First-principles data

crystal & space group & system & method & mean Hubbard parameter U from r2SCAN linear-response calculations [eV] & average metal–ligand intersite Hubbard V from linear response (r2SCAN) [eV] \\
\hline
InCrO₃ & R3c & element: Cr & r2SCAN+U+V & 5.81 & 0.86 \\
Cs₂NiVI₆ & Fm-3m & element: Ni & r2SCAN+U+V & 4.57 & -0.16 \\